Simulation summary

crystal & space group & system & theory & remark & result \\
\hline
tungsten disulfide (WS2) & - & ultrathin sheet, two layers, turned 180°, S over S & LDA & - & electron affinity 4.08 eV \\
MgZnCd2O4 & P-4m2 & 1 + 1 superlattice & WC & - & hole mass (harmonic mean over directions) 0.323 m_e; shear modulus (Hill average) 21.92 GPa; Young's modulus (Hill average) 61.87 GPa; elastic constant C11 168.9 GPa; elastic constant C12 70.86 GPa; elastic constant C13 109.7 GPa \\
SnCdSeS & R-3m, no. 166 & 4 + 4 superlattice & PBEsol & - & volume 23.1 Å³ per atom \\
Li2BiSbS4 & P4/mmm, no. 123 & 1 + 1 superlattice & MACE-MPA-0 (machine-learned potential) & - & volume 21.0 Å³ per atom \\
GeBiSbS4 & - & sheet, two layers, turned 180°, S over Ge & LDA & doubtful & work function 6.30 eV \\
PtS2 & - & sheet, two layers, turned 180°, S over a deeper S & PBE & doubtful & ionization potential 5.67 eV \\
CdMgZn2S4 (cadmium magnesium zinc sulfide) & P3m1, no. 156 & - & PET-OMat-S+D3(BJ) (machine-learned potential) & - & volume 21.5 Å³ per atom \\
L12 NbCo3 & Pm-3m & - & WC & - & density of states within about 0.4 eV of the Fermi level 1.079 states/eV per atom \\
Bi2Se2Te & - & ultrathin sheet, two layers, parallel, Se over Se & PBE+rVV10L & - & electron affinity 4.78 eV \\
germanium selenide (GeSe) & - & ultrathin sheet, two layers, parallel, Ge over Se & rev-vdW-DF2 & doubtful & ionization potential 6.15 eV \\
HfWS2Se2 & P3m1, no. 156 & 1 + 1 superlattice & PBE+D3(BJ) & - & volume 20.5 Å³ per atom \\
Pt2GeSi & Pmc21, no. 26 & - & PBE & - & density of states within about 0.4 eV of the Fermi level 0.265 states/eV per atom \\